According to DFT-r2SCAN, Ag1 N1 Ni1 Sr2 [P4/mmm] has a saturation magnetisation μ_0M_s of 0.041 T and a spin polarization ratio at the Fermi level of -1 %. According to DFT-r2SCAN, Mn1 Ru4 V5 [P4/mmm] has a saturation magnetisation μ_0M_s of 0.23 T and a spin polarization ratio at the Fermi level of 58 %. According to DFT-r2SCAN, ScTiAs2 [R-3m] has a saturation magnetisation μ_0M_s of 0.065 T and a spin polarization ratio at the Fermi level of 35 %. According to DFT-r2SCAN, Co1 Fe1 Rh1 V1 [I-4m2] has a saturation magnetisation μ_0M_s of 0.77 T and a spin polarization ratio at the Fermi level of -46 %. At the DFT-r2SCAN level, C4 U1 W4 [P4/m] shows a saturation magnetisation μ_0M_s of 0.008 T and a spin polarization ratio at the Fermi level of -9 %. According to r2SCAN+U, B1 H1 O9 P2 Rb1 V1 [P2_1/c] has a saturation magnetisation μ_0M_s of 0.12 T. According to DFT-r2SCAN, NbFe4Ru [F-43m] has a saturation magnetisation μ_0M_s of 1.64 T and a spin polarization ratio at the Fermi level of -41 %. According to DFT-r2SCAN, N3 Sc4 Zn1 [P6_3/mmc] has a saturation magnetisation μ_0M_s of 0.031 T and a spin polarization ratio at the Fermi level of -42 %.